crystal  symmetry  system  functional  cell length c [Å]  crystallographic density Dx [g/cc]  mean NN distance [Å]  minimum first-shell distance around Ca [Å]  maximum first-shell Ca–neighbour separation r_max [Å]  average lateral strain [%]  lab value
CaMnSi2O6  R-3  -2% uniaxial strain along [11-20]  HSE06  16.11  3.225  1.708  2.343  2.369  0.745  unstrained CaMnSi2O6 (johannsenite, C2/c): density = 3.52 g/cm³